First-principles data

Task: estimate the RPBE on rescaled rev-vdW-DF2 geometries result for atomic Si on the Al-terminated NiAl(100) surface (1.5 Si atoms/nm², most stable site) (remark: the same calculation in rev-vdW-DF2 missed its lab check on pure metals; the clean slab may be magnetic).
Answer: adsorption energy of Si w.r.t. the bulk Si chemical potential, negative if exothermic -0.90 eV

Q: What does PBEsol on HSE06 geometries give for an O vacancy (charge 0; 0.5 Å into the amorphous In3GaZn2O8 from the interface; nearest its centre are Ga at 1.4 Å, Zn at 1.6 Å and Hf at 2.1 Å) in a stack of amorphous HfO2 on amorphous In3GaZn2O8 (remark: atoms' shifts narrowly missed their lab check; one small model of the interface)?
A: The defect-induced initial-state ΔE_B(Zn 2p) for one atom at a distance of 3.7 Å from the defect center is 0.03 eV, the defect-induced initial-state ΔE_B(O 1s) for one atom at a distance of 3.7 Å from the defect center is 0.00 eV, the defect-induced initial-state ΔE_B(Hf 4f) for one atom at a distance of 3.7 Å from the defect center is -0.01 eV, the defect-induced initial-state ΔE_B(Hf 4f) for one atom at a distance of 3.9 Å from the defect center is 0.00 eV and the defect-induced initial-state ΔE_B(O 1s) for one atom at a distance of 3.9 Å from the defect center is -0.05 eV.

Task: estimate the optB86b-vdW on r²SCAN geometries result for vacancy-mediated Ni diffusion in cubic niobium(IV) carbide in #225 (C sublattice, paired with V_C, rich limits at the elemental references or the onset of spontaneous vacancy formation, other compounds not considered) (remark: the same calculation in r2SCAN missed its lab check; diffusion in real samples may be far faster).
Answer: diffusion activation energy at the equilibrium vacancy concentration under Nb-rich conditions 2.63 eV and diffusion activation energy at the equilibrium vacancy concentration under C-rich conditions 2.76 eV

Task: estimate the PW6B95-D3(BJ)//ωB97X-D3(BJ) result for the gas-phase SiBr₄···Al(C₂H₅)₃ adduct formed prior to ligand exchange to SiBr₃CH₂CH₃ and Al(C₂H₅)₂Br (2S+1 = 1) (remark: not checked against measurements).
Answer: enthalpy at 298 K with respect to the infinitely separated reactants -32.0 kJ/mol

Task: estimate the r²SCAN+rVV10 result for the reaction Ga-O + H2S → Ga-SH + H-O of one molecule with one Ga-O bond in Ga₂O₃ in non-crystalline form (attack at Ga 4-fold coordinated by O, leaving O 2-fold coordinated by Ga with a 103° bond angle, one 1.79 Å bond chosen for low TS and product energies) (remark: this method missed its lab check on reaction energies; a learned potential made the glass; other bonds change too; the search is unsure in glasses with a metal; the molecule falls apart with next to no barrier; the attacked bond doesn't fully break).
Answer: reaction energy ΔE referenced to the isolated molecule and the bare glass, negative if favorable -1.11 eV

Q: What does r²SCAN+rVV10 give for a ferroelectric o-phase (Pca21) Hf₀.₅Zr₀.₅O₂ (001) layer between two grounded W (110) contacts (8 cation planes thick, ordered alloy, bcc W strained to fit the film, abrupt single-domain model, polarization counted from cubic fluorite, polarized from bottom to top, one added O atom between cation planes 6 and 7 from the bottom, one per 79 Å², neutral cell, planes counted from the interface the polarization points away from) (remark: not checked against measurements; the added atom left the layer that it was put in)?
A: The change in band position relative to the Fermi level in cation plane 1 on introducing the defect is 0.06 eV, the change in band position relative to the Fermi level in cation plane 2 on introducing the defect is 0.15 eV, the change in band position relative to the Fermi level in cation plane 3 on introducing the defect is 0.23 eV, the change in band position relative to the Fermi level in cation plane 4 on introducing the defect is 0.30 eV, the change in band position relative to the Fermi level in cation plane 5 on introducing the defect is 0.33 eV and the change in band position relative to the Fermi level in cation plane 6 on introducing the defect is 0.32 eV.

Task: estimate the ωB97X-D3(BJ) result for the gas-phase protolysis BBr2NH2 + NH3 → BBr(NH2)2 + HBr.
Answer: length of the reacting B–Br bond in the first reactant 1.92 angstrom, Mayer bond order of the first reactant's reacting boron–bromine bond 1.26, first reactant's Hirshfeld charge on boron 0.13 e, d(H–N) of the reacting bond in the second reactant 1.01 angstrom and H–N Mayer bond order in the second reactant (reacting bond) 1.00

Q: What does rev-vdW-DF2 give for the band of the Mo-C stretch of CH2 bonded to C and Mo (one mode per cell) at the reacting site after the step O-MoCl4* + AlEt3 → O-MoEtCl3* + AlEt2Cl (earlier: MoCl5 binds at O-H and loses Cl as HCl) on low-cristobalite SiO₂(101) (single-silanol coverage: 4.9 nm⁻²) (cell area 1.6 nm²) (remark: the product may have lower forms)?
A: The average interatomic distance in the bonds that stretch is 2.111 angstrom.